When the reaction O-SiCl3* + NH3 → O-SiCl2(NH2)* + HCl (co-reactant's ligand exchange; following O-H* + SiCl4 → O-SiCl3* + HCl; the grafted Si is bonded to one O of the surface) on α-cristobalite SiO2(101) surface with a single-silanol density of 4.9 nm⁻² (in-plane supercell area 1.63 nm²) is calculated with transition-state theory on rev-vdW-DF2//r2SCAN+rVV10 (remark: r2SCAN+rVV10 missed its lab check on barriers; the products lie above the transition state), the log10 of the rate coefficient in s⁻¹ for crossing the barrier out of the adsorbed state at 300 °C is 7.6 and the log10 of the rate coefficient in s⁻¹ for crossing the barrier out of the adsorbed state at 400 °C is 8.5.
We ran transition-state theory on RPBE//r2SCAN+rVV10 on the etch step (*Si)2(*SiH)GeF + HF(g) + H2O(g) → (*Si)(*SiH)GeF2 + *SiH + H2O(g) (HF breaking the Ge-Si back bond, with H2O as the proton's relay; Ge in place of the reacting Si atom) on Si(100)-(2×1), with one H on each dimer atom (1.18 nm² cell) (remark: r2SCAN+rVV10 missed its lab check on barriers) and found that its log10 of the unimolecular rate constant in s⁻¹ at 25 °C, adsorbed state to transition state is -20.6 and its log10 of the unimolecular rate constant in s⁻¹ at 250 °C, adsorbed state to transition state is -6.8.
When the reaction SiCl4(g) → SiCl3* + Cl* (dissociative adsorption; SiCl3 goes to the Ge atom and Cl to the Si atom) at the two atoms of one dimer (bare Si and bare Ge) on H/Si(001)-(2×1), H-covered everywhere but the reaction site (in-plane supercell area 2.36 nm²) is calculated with transition-state theory on ωB97M-V//r2SCAN+rVV10 (remark: r2SCAN+rVV10 missed its lab check on barriers), the log10 of the rate coefficient in s⁻¹ for crossing the barrier out of the adsorbed state at 800 °C is 10.0 and the log10 of the rate coefficient in s⁻¹ for crossing the barrier out of the adsorbed state at 1000 °C is 10.3.